cubic zinc selenide (space group F-43m), glide on (111) with slip vector 1/2[1-10], in the shuffle set, with 10×10²⁰ free electrons per cm³
functional: PBEsol on r²SCAN geometries
remark: not checked against measurements
unstable stacking energy, atoms relaxed laterally as well as along the fault normal: 532 mJ/m²

HfO2(-111) (monoclinic, chlorinated surface, 9.2 Cl/nm²), reaction Hf(tfac)* + Cl* + Htfac(g) → Hf(tfac)2* + HCl(g) (tfac = trifluoroacetylacetonate) at a top Hf atom (originally bonded to 4 O and 3 Cl), 1.31 nm² cell
functional: RPBE//r²SCAN+rVV10
remark: not checked against measurements; includes the strain of a crowded layer; may include a rearrangement of the surface
reaction energy of the ligand's uptake: 0.86 eV

antifluorite diiridium phosphide
functional: r²SCAN + SOC + Boltzmann transport
remark: the same calculation in r2SCAN missed its lab check; the lattice has imaginary phonons at 295 K in one or more functionals
electron mean free path at 295 K, ρλ/ρ_ph: 19.0 nm
current-weighted average mean free path of electrons at 295 K: 19.8 nm

CH4 on bare beta-Si3N4(0001), coverage 0.67 per nm², intact
functional: r²SCAN+rVV10
remark: the surface is metastable, as it has a lower form; at best metastable, as a reacted form is lower in r2SCAN+rVV10
shortest bond from adsorbate C to surface Si: 2.33 Å
largest change in d(C–H) from the free to the adsorbed molecule: 0.023 Å

hydroxylated α-Al2O3(0001), with 15.3 bridging OH per nm², band of the Al-O stretch of OH bonded to two Al and Hf (mixed with the motion of the slab's own bonds; bend of OH bonded to two Al; the lower in wavenumber of 2 such; one mode per cell) at the reacting site after the step O-H* + O-HfCl3* → (O)2HfCl2* + HCl (earlier: HfCl4 binds at O-H and loses Cl as HCl), 1.4 nm² cell
functional: rev-vdW-DF2
remark: not checked against measurements; the product may have lower forms; less sure, as it couples to atoms that were held
surface-normal component of the infrared intensity per cell: 32 km/mol

one Nb atom on free-standing 1L 1H-MoS2 with a 21.8°-misoriented 5-7 tilt boundary with S-S bonds
functional: rev-vdW-DF2 on r²SCAN+rVV10 geometries
remark: the same calculation in r2SCAN+rVV10 missed its lab check
E_sheet + E_free atom − E_sheet+atom at the most stable site: 8.99 eV
lowest-energy-site energy with respect to an adatom on the pristine monolayer: -6.02 eV

hydroxylated α-cristobalite SiO2(101) (single silanols, 4.9 OH/nm²), band of the rock of CH3 bonded to O (4 modes per cell) at the reacting site after the step O-H* + Si(nPr)(OMe)3 → O-Si(nPr)(OMe)2* + MeOH, 1.6 nm² cell
functional: rev-vdW-DF2
remark: such values missed their lab check in r2SCAN+rVV10; the product may have lower forms
harmonic band position averaged over modes with intensities as weights: 1166 cm-1

gas-phase dissociation Ga(vinyl) → Ga + C2H3
functional: ωB97M-V//ωB97X-D3(BJ)
remark: not checked against measurements
bond dissociation energy at 0 K: 3.03 eV

bare Ru(0001) slab, (ethylcyclopentadienyl)(pyrrolyl)ruthenium adsorbed on a full inhibitor layer of acetic acid (bound by AcOH → C2H3O2* + ½ H2; 7.6 per nm²), 1.57 nm² cell
functional: rev-vdW-DF2//r²SCAN+rVV10
remark: not checked against measurements
adsorption energy for molecular (undissociated) adsorption, negative if favorable: -0.46 eV

polar o-phase of Hf0.5Zr0.5O2 (space group Pca2_1) doped with Mo at 12.5% of cation sites and charge-balanced by vacancies on 6.25% of cation sites, stress-free, one quasi-random Zr14Hf12Mo4O64 cell, single domain, axis 1 the long one and 3 along the polarization as counted from fluorite
functional: r²SCAN+rVV10
remark: not checked against measurements; uncertain, as one strain is very soft
piezoelectric charge coefficient (d31): -10.2 pm/V
piezoelectric charge coefficient (d32): -0.4 pm/V
piezoelectric charge coefficient (d15): -10.8 pm/V
piezoelectric charge coefficient (d24): 6.8 pm/V

HfF4(100), ligand transfer F* + SiHCl(CH3)2 → Cl* + SiHF(CH3)2, which hands Cl to a top Hf atom (originally bonded to 6 F), 1.52 nm² cell
functional: rev-vdW-DF2//r²SCAN+rVV10
remark: r2SCAN+rVV10 missed its lab check on barriers
reaction barrier with respect to the adsorbed reactant: 0.80 eV
saddle-point energy relative to the separated reactants: 0.00 eV
barrier for the reverse step, starting from the adsorbed products: 0.77 eV
overall activation energy with desorption included, taken as the largest climb from any state to a later one: 0.80 eV

bare Mo(110), tricarbonyl(cycloheptatriene)molybdenum adsorbed on a full inhibitor layer of (dimethylamino)trimethylsilane (bound by SiMe3(NMe2) → SiC5H14N* + ½ H2; 2.0 per nm²), 1.54 nm² cell
functional: transition-state theory on r²SCAN+rVV10
remark: not checked against measurements; it binds more strongly between the inhibitors; with estimated vibrations
log10 k_des (k_des in s⁻¹) for desorption of the intact molecule at 150 °C: 12.2

wurtzite GaN with 50% Gd on the cation sublattice, stress-free, one quasi-random Ga24Gd24N48 cell, uniform polarization reversal through the layered hexagonal structure
functional: HSE06 on r²SCAN+rVV10 geometries
remark: not checked against measurements
polarization switching barrier: 176.7 meV per formula unit

Si2H6/C54-TiSi2(111) (Si termination, N(CH3)2 precoverage 3.7 nm⁻²), 1.36 nm² cell
functional: r²SCAN+rVV10//rev-vdW-DF2
remark: the same calculation in rev-vdW-DF2 missed its lab check on clean surfaces; an adsorbed state may be short-lived; it may split as it lands; it binds differently on the clean surface
E_ads − E_ads(clean surface), positive if weaker: 0.29 eV

aqueous cleavage of the Si-Si bond of Si(BH3⁻)(SiH3)(OH)-SiH3 (a cluster model of silicon with boron) by F⁻, 3 further explicit waters, etchant at 1 mol/L, direct path with no adduct
functional: DLPNO-CCSD(T)/CBS//B3LYP-D4 plus ωB97M-V/SMD solvation
remark: this method missed its lab check; the change with temperature is unreliable; continuum solvation is poor at so high a charge
common logarithm of the transition-state theory (TST) rate per bond per second in 1 molar etchant at 80 °C: -1.8

the reaction CH3NCH2* → CH2NCH2* + H* on Si-terminated PtSi(011) (axes b < a < c)
functional: r²SCAN+rVV10//rev-vdW-DF2
remark: not checked against measurements
reaction energy relative to isolated adsorbed species, without coadsorbate interactions: 0.31 eV

gas-phase dissociation SnCl3(OMe)⁺ → SnCl2(OMe) + Cl⁺
functional: ωB97M-V//ωB97X-D3(BJ)
remark: not checked against measurements
ΔE_diss(0 K): 6.64 eV

amorphous InGaO_x (In/Ga = 2/1), Ga atom (bonded to 5 O; to 4 O without the defect; 3.68 Å from the defect) at an O vacancy holding one H (charge +1; as H on metal; the missing O was bonded to 3 In and 1 Ga; nearest metals In at 2.1 Å, Ga at 2.1 Å, In at 2.4 Å, In at 2.6 Å and In at 3.3 Å)
functional: HSE06 on r²SCAN geometries
remark: such values missed their lab check; a learned potential made the glass; the sign means little, as η is near 1
gallium-71 quadrupolar coupling C_Q: -24.0 MHz

conversion of aqueous [Ga(H2PO4)(H2O)5]²⁺ to [Ga(H2PO4)2(H2O)4]⁺ by uptake of H2PO4⁻ and loss of H2O, ligand, in any protonation state: phosphate
functional: ωB97M-V/SMD//B3LYP-D4 with 12 explicit outer waters
remark: this method missed its lab check; the method's mean absolute error on like measurements is 1.8 log units
log10 of the association constant at 25 °C: -0.6
ΔG° of reaction at 25 °C: 3.4 kJ mol⁻¹

the gas-phase dissociative electron attachment e⁻ + Ru(EtCp)Et → Ru(EtCp)⁻ + C2H5
functional: B2GP-PLYP-D3(BJ)//ωB97X-D3(BJ)
remark: not checked against measurements; a ground state's spin is unsure
thermodynamic threshold (T = 0 K): 2.75 eV

interstitial H atom beneath the Ir(111) surface, the most weakly bound atom of an adsorbed layer of 10.3 H atoms/nm² (6 per cell), with the others left on the surface, most stable site 2.15 to 4.3 Å deep
functional: RPBE on rescaled rev-vdW-DF2 geometries
remark: the same calculation in rev-vdW-DF2 missed its lab check on pure metals
energy difference ΔE with respect to H at the surface adsorption site: 1.36 eV

a 2-atom Ag cluster on Cu(111), lowest flat-lying form
functional: r²SCAN+rVV10
shortest Ag-Ag bond length in the cluster: 2.82 Å
nearest-neighbor distance to a surface Cu atom: 2.55 Å
sum of the Bader charges of the cluster atoms: 0.01 e
net spin magnetisation of the cluster by Hirshfeld partitioning: 0.0 μB
adhesion energy relative to the free cluster frozen in its supported geometry (positive = bound): 4.00 eV

Si(100)-(2×1), with one F on each dimer atom, Cl atom (bonded to Hf; one of 4 alike) of intact adsorbed HfCl4, coverage 0.85 per nm²
functional: PBEsol ΔSCF on r²SCAN+rVV10 geometries
remark: its lab check passed, but had no case like this; at best metastable, as a reacted form is lower
binding energy E_b of the chlorine 2p3/2 level with respect to the vacuum level of the surface without adsorbates (calibrated to one measured line): 204.99 eV

Al2O3 on As-terminated In0.5Ga0.5As(001), Al atom (bonded to 5 O at 1.76 to 2.17 Å; 5.2 Å into the amorphous Al2O3 from the interface) in a stack
functional: r²SCAN ΔSCF on HSE06 geometries
remark: atoms' shifts narrowly missed their lab check; one small model of the interface; the alloy is an ordered stand-in; the frozen core made Al's shifts 12% off in test molecules
Al 2p core-level shift with respect to the mean binding energy in the a-Al2O3 interior: -0.04 eV